Formula & Space group & Theory & Computed electronic band gap [eV] \\
\hline
BeP$_{2}$ & I$\bar{4}$2d & r²SCAN+rVV10 & 1.18 \\